DFT results

Task: estimate the LDA result for Ca2Os2Ge2C (C2/m, monoclinic) (+3.6% shear strain between [010] and [001]).
Answer: density of electronic states g(E) within roughly 0.2 eV on either side of the Fermi level 0.347 states/eV per atom

Q: What does HSE06 give for L21 TaNi2Al (on the lattice of HfNi2Al)?
A: The density of electronic states g(E) within roughly 0.2 eV on either side of the Fermi level is 0.377 states/eV per atom, the near-E_F spin polarization is -10.46 % and the largest local spin magnetic moment μ_spin is 0.039 μB.

Q: What does r2SCAN give for La2AgIn3 (P3m1, trigonal) (at 3 GPa)?
A: The density of electronic states g(E) within roughly 0.2 eV on either side of the Fermi level is 0.158 states/eV per atom.

Q: What does rev-vdW-DF2 give for Ti4C3N (Pm-3m, cubic)?
A: The density of electronic states g(E) within roughly 0.2 eV on either side of the Fermi level is 0.227 states/eV per atom.